Simulation summary

Formula & Space group & Case & experiment & Functional & Remark & Result \\
\hline
sulvanite-type Cu3TaSe4 & - & +2.4% strain applied along the [111] axis & - & r2SCAN+D3(BJ) & - & hole mass (harmonic mean over directions) 0.642 m_e; energy relative to the unstrained cell 2.148 meV/atom; uniaxial stress, positive in tension 1.301 GPa \\
perovskite KTaO3 & - & under biaxial strain of +2.4% in the (111) plane, other dimensions fixed & - & revPBE & doubtful & hole mass (harmonic mean over directions) 1.548 m_e \\
monoclinic TaNbO5 & Pm & +1% biaxial strain parallel to (001) & - & PBEsol & doubtful & hole mass (harmonic mean over directions) 2.175 m_e \\
SnSiO4 & P21 & - & - & optB86b-vdW & doubtful & hole mass (harmonic mean over directions) 4.629 m_e \\
W2Mo2S7Se & Pm & -1% uniaxial strain along [010] & - & GFN1-xTB (tight binding) & - & hole mass (harmonic mean over directions) 0.928 m_e; energy relative to the unstrained cell 0.961 meV/atom; uniaxial stress, positive in tension -1.753 GPa \\
monoclinic InAl2GaPAs3 & Pm & +0.5% biaxial strain parallel to (001) & - & RPBE & doubtful & hole mass (harmonic mean over directions) 0.196 m_e \\
Sn2ZrTiO6 & Pmm2 & +1.5% uniaxial strain along [010] & - & rev-vdW-DF2 & doubtful & hole mass (harmonic mean over directions) 0.513 m_e \\
rhombohedral In2AlGaO6 & R3 & under biaxial strain of -3% in the (0001) plane, other dimensions fixed & - & PBE+D3 & doubtful & hole mass (harmonic mean over directions) 1.469 m_e \\
YAlN2 & P4/mmm & - & - & rSCAN & - & hole mass (harmonic mean over directions) 0.287 m_e \\
rhombohedral RbKO8Br2 & R3m & - & - & LDA & doubtful & hole mass (harmonic mean over directions) 1.889 m_e \\
monoclinic Ga3AlO6 & Cm & -1.5% biaxial strain parallel to (001) & - & LDA & doubtful & hole mass (harmonic mean over directions) 2.916 m_e \\
SnHfSiO6 & P2 & - & - & LDA & doubtful & hole mass (harmonic mean over directions) 2.804 m_e \\
Sr2HfTiO6 & Amm2 & +3% biaxial strain in the (001) plane & - & GLLB-SC & doubtful & hole mass (harmonic mean over directions) 1.874 m_e \\
tetragonal HgBr & I4/mmm & - & - & LDA & - & hole mass (harmonic mean over directions) 0.641 m_e \\
cotunnite-type SrH2 & Pnma & -1.2% biaxial strain parallel to (001) & - & TPSS & - & hole mass (harmonic mean over directions) 3.489 m_e \\
orthorhombic TiO2 & Pnma & +3% biaxial strain parallel to (001) & unstrained TiO2 (anatase, I41/amd): hole mass 0.8 m_e (298 K) & PBE & - & hole mass (harmonic mean over directions) 1.964 m_e; energy relative to the unstrained cell 4.509 meV/atom; mean in-plane stress, positive in tension 1.929 GPa \\
rhombohedral GeSi4 & R3m & - & - & PBE & - & hole mass (harmonic mean over directions) 0.193 m_e \\
monoclinic Ba4Zn2AsPBi2 & Cm & +1.5% biaxial strain parallel to (001) & - & PBE+D3(BJ) & doubtful & hole mass (harmonic mean over directions) 0.221 m_e \\
trigonal CaMg2AsBi & P3m1 & - & - & r2SCAN & - & hole mass (harmonic mean over directions) 0.230 m_e \\
monoclinic Li2GeS3 & Cc & - & - & PBEsol+D3(BJ) & doubtful & hole mass (harmonic mean over directions) 0.718 m_e \\
triclinic YScIn2N4 & P1 & - & - & LDA & doubtful & hole mass (harmonic mean over directions) 0.630 m_e \\
trigonal Mg3ZnO4 & P3m1 & -3% biaxial strain parallel to (11-20) & - & PBEsol & - & hole mass (harmonic mean over directions) 1.081 m_e; energy relative to the unstrained cell 9.328 meV/atom; mean in-plane stress, positive in tension -3.681 GPa \\
trigonal ZrSiC2 & P3m1 & - & - & PBE & - & hole mass (harmonic mean over directions) 2.089 m_e \\
orthorhombic BaSi6N8 & Imm2 & +0.5% biaxial strain parallel to (100) & - & PBE & - & hole mass (harmonic mean over directions) 1.704 m_e; energy relative to the unstrained cell 0.618 meV/atom; mean in-plane stress, positive in tension 1.749 GPa \\